* Ag1 As2 [P2₁/c]: DFT-LDA (remark: doubtful: it includes the strain energy of another functional's geometry) enthalpy of formation 0.14 eV atom⁻¹
* Ca1 Hg1 P2 Sr1 [Cmc2₁]: r²SCAN enthalpy of formation -1.02 eV atom⁻¹
* Ag1 Ba1 Sc1 Se3 [P2₁/m]: GGA-PBEsol enthalpy of formation -1.47 eV atom⁻¹
* HfTi7Mo6 [Pm]: PET-MAD-S 1.6 (machine-learned potential) enthalpy of formation -0.08 eV atom⁻¹
* Cs2MgBr2Cl2 [I4/mmm]: MS1 enthalpy of formation -1.99 eV atom⁻¹
* PdAg4Zn5 [P4/mmm]: r2SCAN+SOC enthalpy of formation -0.14 eV atom⁻¹
* Al5 Co4 Zn1 [P4/mmm]: BEEF-vdW (remark: doubtful: it includes the strain energy of another functional's geometry) enthalpy of formation -0.45 eV atom⁻¹
* Cs2 F6 Ir1 K1 [Fm3̄m]: BLYP enthalpy of formation -2.58 eV atom⁻¹
* C3 Lu4 [I4̄3d]: r2SCAN+SOC (remark: doubtful: it includes the strain energy of another functional's geometry) enthalpy of formation -0.56 eV atom⁻¹
* Au2 Bi1 In2 Sb1 [P4̄m2]: DFT-LDA (remark: doubtful: it includes the strain energy of another functional's geometry) enthalpy of formation -0.12 eV atom⁻¹
* La1 Pd1 Ru1 Y1 [F4̄3m]: r²SCAN enthalpy of formation -0.51 eV atom⁻¹
* HfTi2SiC4 [P3m1]: HSE enthalpy of formation -0.25 eV atom⁻¹
* In1 Pd3 Sn2 [Cmcm]: HSE (remark: doubtful: it includes the strain energy of another functional's geometry) enthalpy of formation -0.62 eV atom⁻¹
* LaLu2NiAl3Ge2 [Amm2]: GGA-PBEsol enthalpy of formation -0.72 eV atom⁻¹
* Ag1 Ga1 Sn2 [P4/mmm]: GGA-PBEsol enthalpy of formation 0.02 eV atom⁻¹
* Ba1 Bi2 O4 [C2/m]: DFT-LDA (remark: doubtful: it includes the strain energy of another functional's geometry) enthalpy of formation -1.93 eV atom⁻¹